Calculations on N replacing O (4-fold site) in LiScSi2O6 in C2/c (1 in 24) with HSE06 hybrid DFT yield a lattice parameter a of 9.876 angstrom, a cell length b of 9.011 angstrom, a c of 5.365 angstrom, an average distance from the impurity site to its closest neighbour of 1.715 angstrom and a relative change in volume per atom of 0.832 %. With HSE06 hybrid DFT, we obtain for a neutral Se-on-Pb antisite in La5Pb3Se in P63/mcm (36-atom cell, from the pure elements) (remark: doubtful: it includes the strain energy of another functional's geometry) a defect formation enthalpy ΔHf of -1.29 eV. With HSE12s, we obtain for a 2D sheet of TaO2I in Cmcm (2 layers) a calculated band gap of 1.54 eV. With HSE06 hybrid DFT, we obtain for Se replacing N in gamma′-Co4N (1 in 8) a total magnetic moment per cell of 56.37 Bohr magnetons and a largest single-site spin moment (m_max) of 2.199 Bohr magnetons. Calculations on a neutral S vacancy (site 3 of 4) in Y2MnS4 in Cmc21 (28-atom cell, from the pure elements) with r2SCAN meta-GGA (remark: not the ground state) yield a defect formation enthalpy ΔHf of 4.63 eV. With DFT (PBEsol), we obtain for a (110)-oriented surface of Nb3Ir4Zn in P4/mmm (6.1 Å film) a work function φ of 4.75 eV. With HSE06 hybrid DFT, we obtain for a 2D sheet of Hf2TaSe6 a work function φ of 4.89 eV. With GW (G₀W₀@r2SCAN), we obtain for a neutral Bi vacancy in LaBiO3 in R-3 (30-atom cell) (remark: doubtful) a calculated largest spacing between adjacent energy levels near the Fermi level of 1.856 eV. Calculations on La2PtSe in P63/mmc with DFT (PBEsol) yield a near-Fermi-level density of states (DOS, window half-width ≈ 0.2 eV) of 0.468 states/eV per atom, an isotropic shear modulus μ (Hill approximation) of 28.09 GPa, a Young's modulus E in the Hill approximation of 74.45 GPa, a c11 of 101.1 GPa, a c12 of 46.34 GPa and a c13 of 53.53 GPa. With r2SCAN meta-GGA, we obtain for Sc4Ru2GaSn in R-3m a near-Fermi-level density of states (DOS, window half-width ≈ 0.4 eV) of 0.479 states/eV per atom. Calculations on a (110)-oriented surface of MgScNi in P4/mmm (4.5 Å film) with HSEsol yield a work function φ of 3.56 eV. With SOGGA, we obtain for Hf substituting for Ti in TiV7 in R-3m (1 in 4) (remark: doubtful: it includes the strain energy of another functional's geometry) a substitutional energy of 0.51 eV.